DFT results

A surface Al atom (bonded to 8 Al, and to O of the adsorbate; 0.3 Å above the adsorbate-free surface's top heavy atom) beside intact adsorbed acetylacetone (enol) on clean Al(111) surface (at a coverage of 0.91/nm²) was studied in r2SCAN+rVV10, where its lower end of the Al–Al bond-length range equals 2.78 angstrom, its longest Al-Al bond distance equals 3.01 angstrom and its interatomic distance of the Al-O bond (substrate to adsorbate) equals 1.81 angstrom.